DFT results

At the r²SCAN molecular dynamics level, a recoiling Mg atom in MgO (Fm-3m) (bonded to 6 O, 184-atom cell at 0 K, kicked along [0.39 -0.47 -1], 32° from pointing at a bonded neighbour, on a line that passes 1.1 Å from the O atom 1.8 Å ahead) (remark: not checked against measurements) shows a total formation energy of the relaxed defects left by a recoil of 61.6 eV of 9.42 eV.

According to RPBE on r²SCAN geometries, the N primary knock-on atom (PKA) in Si$_{3}$N$_{4}$ (beta-Si$_{3}$N$_{4}$ lattice, 182 atoms, 0 K, site with 3 Si nearest neighbours and on no triad axis, knock-on direction ca. 3° off [11$\bar{2}$0], at 60° to an outgoing bond vector, extrapolating to pass 1.4 Å from an N site after 2.5 Å, single run at recoil energy 24.8 eV) (remark: not checked against measurements) has an E$_{stored}$ (relaxed defect configuration) of 9.51 eV.

According to HSE06 on r²SCAN geometries, the C primary knock-on atom (PKA) in cubic C (No. 227) (PKA bonded to 4 C, 184-atom supercell, T = 0 K, recoil about 3° off [$\bar{1}$$\bar{1}$$\bar{1}$] and 69° from the direction to a bonded neighbor, impact parameter 0.2 Å with the C atom 4.6 Å ahead, single trajectory at a PKA energy of 32.6 eV) (remark: not checked against measurements; run without spin, though a magnetic state lies lower) has an E$_{stored}$ (relaxed defect configuration) of 18.96 eV.

At the HSE06 on r²SCAN geometries level, the O primary knock-on atom (PKA) in HfO$_{2}$ (monoclinic baddeleyite structure, axes a < b < c, β = 99°, bonded to 4 Hf, 192-atom cell at 0 K, kicked about 3° off the line of one of its bonds, towards that neighbour, 3° from pointing at a bonded neighbour, 53° from the c axis, on a line that passes 0.1 Å from the Hf atom 2.1 Å ahead, one trajectory after a recoil of 35.7 eV) (remark: not checked against measurements) shows an E$_{stored}$ (relaxed defect configuration) of 5.09 eV.

At the DFT-r2SCAN level, the Si primary knock-on atom (PKA) in cubic SiGe (No. 216) (PKA bonded to 4 Ge, 144-atom supercell, T = 0 K, recoil about 3° off [100] and 53° from the direction to a bonded neighbor, impact parameter 1.8 Å with the Ge atom 4.2 Å ahead, single trajectory at a PKA energy of 18.8 eV) (remark: not checked against measurements) shows an E$_{stored}$ (relaxed defect configuration) of 7.78 eV.

According to r²SCAN molecular dynamics, the O primary knock-on atom (PKA) in Si$_{2}$N$_{2}$O (sinoite phase, lattice parameters c < b < a, knock-on atom bound to 2 Si, supercell of 200 atoms at 0 K, launched roughly 3° off the stretching direction of one of its bonds, 29° from head-on toward a bonded neighbour, 99° from the c axis, N atom 2.7 Å ahead and 0.5 Å off the launch line) (remark: not checked against measurements) has a total formation energy of the relaxed defects left by a recoil of 20.6 eV of 8.46 eV.

At the RPBE on r²SCAN geometries level, a recoiling Ga atom in GaN (P63mc) (wurtzite structure, bonded to 4 N, 192-atom cell at 0 K, kicked about 3° off the line of one of its bonds, away from that neighbour, 67° from pointing at a bonded neighbour, 72° from the c axis, on a line that passes 1.3 Å from the Ga atom 4.3 Å ahead, one trajectory after a recoil of 24.8 eV) (remark: not checked against measurements) shows an E$_{stored}$ (relaxed defect configuration) of 11.42 eV.

According to r²SCAN molecular dynamics, a recoiling Si atom in SiO2 (α-quartz structure, bonded to 4 O, 180-atom cell at 0 K, kicked about 3° off the line of one of its bonds, away from that neighbour, 66° from pointing at a bonded neighbour, 68° from the c axis, on a line that passes 1.4 Å from the Si atom 4.7 Å ahead) (remark: not checked against measurements) has a total formation energy of the relaxed defects left by a recoil of 39.1 eV of 7.46 eV and a total formation energy of the relaxed defects left by a recoil of 42.8 eV of 16.11 eV.

At the DFT-r2SCAN level, the Al primary knock-on atom (PKA) in Al$_{2}$O$_{3}$ (α-Al2O3 structure type, 6 coordinating O atoms, supercell of 190 atoms at 0 K, launched along [0.57 0.43 -1 -0.31] with 39.1 eV of kinetic energy, 3° from the vector to a coordinating atom, O atom 1.9 Å ahead lying 0.1 Å off the recoil line, individual trajectory) (remark: not checked against measurements) shows an E$_{stored}$ (relaxed defect configuration) of 11.44 eV.

According to r²SCAN molecular dynamics, the C primary knock-on atom (PKA) in hexagonal SiC (No. 186) (4H polytype, on one of the polytype's inequivalent sites, bonded to 4 Si, 192-atom cell at 0 K, kicked about 3° off [11-20], 36° from pointing at a bonded neighbour, on a line that passes 0.2 Å from the C atom 3.1 Å ahead) (remark: not checked against measurements) has a total formation energy of the relaxed defects left by a recoil of 20.6 eV of 10.43 eV.

According to DFT-r2SCAN, the S primary knock-on atom (PKA) in MoS$_{2}$ (2H structure, 3-fold Mo coordination, 150 atoms per simulation cell, 0 K, r2SCAN+rVV10 lattice, initial velocity ≈3° from [000$\bar{1}$] and 128° from one of the atom's outgoing bond vectors, along a line missing the Mo 4.7 Å ahead by 0.2 Å, single 8.29 eV recoil event) (remark: not checked against measurements) has an E$_{stored}$ (relaxed defect configuration) of 6.01 eV.

According to HSE06 on r²SCAN geometries, the Al primary knock-on atom (PKA) in hexagonal AlN (No. 186) (wurtzite-type, 192-atom supercell at 0 K, one trajectory with recoil energy 29.7 eV, recoil atom 4-fold coordinated by N, moving away from one bonding partner ~3° off their bond axis, 67° from head-on with a bonding partner, polar angle 72° from c, Al atom 4.2 Å along the launch line and 1.3 Å off it) (remark: not checked against measurements) has an E$_{stored}$ (relaxed defect configuration) of 11.48 eV.

According to r²SCAN molecular dynamics, the As primary knock-on atom (PKA) in cubic GaAs (No. 216) (4 Ga nearest neighbours, 144-atom supercell at 0 K, initial velocity ~3° from [100] and 52° from the vector to one of those neighbours, aimed to miss the Ga atom 4.3 Å ahead by 1.9 Å) (remark: not checked against measurements) has a total formation energy of the relaxed defects left by a recoil of 13.1 eV of 7.61 eV and a total formation energy of the relaxed defects left by a recoil of 14.3 eV of 7.37 eV.